Within r²SCAN+rVV10, the reaction As (adatom) + Si (top layer) → As (top layer) + Si (adatom) (an adatom's exchange into the top layer) on clean Si0.75Ge0.25(001)-2×1, strained to the lattice of Si (−1.0%) (2.36 nm² cell) (remark: not checked against measurements; a bare dimer is flat rather than buckled in some state; one random arrangement of the alloy) is found to have an E_a of 1.34 eV and a reverse barrier of 1.18 eV. Within LDA, La-doped wurtzite Ga0.75Sc0.25N with La on 4.17% of cation sites (fully relaxed, single Ga34Sc12La2N48 SQS) (remark: not checked against measurements) is found to have a κ_⊥ (static, perpendicular to c, fixed strain) of 11.51 and a c-axis static dielectric constant, strain-clamped of 14.21. An O atom (bonded to 2 In and 1 Ga at 1.91 to 2.19 Å) in amorphous indium gallium oxide with an atomic In:Ga ratio of 2:1 (defect-free quenched configuration #1) was studied in HSE06 on r²SCAN geometries (remark: such values missed their lab check; a learned potential made the glass), where its NQCC C_Q for ¹⁷O equals 4.75 MHz. Within LAK ΔSCF on r²SCAN geometries, an In atom (with a share of the trapped electrons; neighbours O at 2.20, 2.23 and 2.25 Å; nearest metal Zn at 2.72 Å; 1.54 Å from the defect) at an O vacancy (charge 0; the missing O was bonded to 3 In and 1 Zn; nearest metals In at 1.5 Å, Zn at 1.8 Å, In at 2.3 Å, In at 2.9 Å and Zn at 3.3 Å) in a-InGaZnO (In:Ga:Zn = 5:1:6) (remark: not checked against measurements; a learned potential made the glass) is found to have an In 3d binding energy relative to the average for indium in the defect-free film of 0.01 eV.